Q: What does r2SCAN give for tetragonal Sr$_2$TaO$_4$ in I4/mmm?
A: The volume is 15 Å³/atom.

Task: estimate the r2SCAN result for SrGa2Si4 in Cmc21.
Answer: volume 21 Å³/atom

Task: estimate the r2SCAN+rVV10 result for monoclinic Ba(IO$_3$)$_2$ (barium iodate) in C2.
Answer: volume 19 Å³/atom

Task: estimate the r2SCAN result for CaP2N4 in P21.
Answer: volume 11 Å³/atom

Q: What does r2SCAN give for rhombohedral PbHfTiSnO$_6$ in R3m?
A: The volume is 13 Å³/atom.

Q: What does r2SCAN give for trigonal CaZnAlGe$_2$ in P3m1?
A: The volume is 21 Å³/atom.

Task: estimate the r2SCAN+U result for ZnNiPt2O6 in Cmmm.
Answer: volume 11 Å³/atom

Task: estimate the r2SCAN result for monoclinic Ga$_{13}$O$_6$Se$_9$ in C2.
Answer: volume 20 Å³/atom